compound; symmetry; system; theory; remark; result
monoclinic ZnGaInO4; #10; Li(Zn)–Si(Ga), alloy in an ordered configuration; DFT-HSE06; -; "binding energy (positive if they attract) (Fermi level at the valence band's top) 0.05 eV; binding energy (positive if they attract) (Fermi level at mid-gap) 0.45 eV; binding energy (positive if they attract) (Fermi level at the conduction band's bottom) 0.45 eV; binding energy (positive if they attract) (between neutral defects) 2.84 eV"
alpha-quartz SiO2; P3221; Al on Si's site next to Mg on Si's site; DFT-HSE06; "the host may rearrange around Al_Si–Mg_Si(+1); the host may rearrange around Mg_Si(+1); a lower state of Mg_Si(+1) may be missing"; binding energy (positive if they attract) (Al_Si(0) + Mg_Si(+1) → Al_Si–Mg_Si(+1)) 1.96 eV